crystal, space group, method, result
NaMn(OH)₄, No. 2, r²SCAN+rVV10, total magnetic moment per atom 0.00 μ_B/atom
Ni₂CoO₂(BO₃), No. 10, DFT (r2SCAN), density 5.56 g/cm³; E_compound − E_competing phases 5 meV atom⁻¹; crystal binding energy relative to isolated atoms 5.45 eV/atom